With rev-vdW-DF2, we obtain for CH3C(CH)NH on the Al/Ni-terminated (110) surface of NiAl (remark: this method missed its lab check) a formation energy referenced to gas-phase CH4, NH3 and H2 of 2.67 eV.
Calculations on the second transition state of H3PO4-aided water attack on the silicon nitride model cluster Si(NHSiH3)2(OH)-NHSiH3 in aqueous solution (Si–N cleavage pathway) (3 further explicit waters, etchant at 1 mol/L, associative path; at this point: H transfer) with ωB97M-V/SMD//B3LYP-D4 yield a Wiberg bond order between the central Si and the leaving N of 0.40, a q_IAO(central Si) of 1.75 e and a leaving-nitrogen IAO charge of -0.93 e.
Calculations on the elementary step MoOCl4* → MoOCl3* + Cl* on NH-covered Mo(110) with 10.7 preadsorbed NH per nm² (1.12 nm² cell) with optB88-vdW//rev-vdW-DF2 (remark: the same calculation in rev-vdW-DF2 missed its lab check on clean surfaces' barriers; the layer rearranges into a higher form than its reference, and a lower one may exist) yield an ETS − EIS, with the adsorbed reactant as initial state of 0.27 eV and a TS energy vs. gas-phase reactant of -3.18 eV.
With ωB97M-V//ωB97X-D3(BJ), we obtain for the gas-phase dissociation TiMeF3 → TiF3 + CH3 (remark: not checked against measurements) a bond dissociation energy (BDE) at 0 K of 2.38 eV.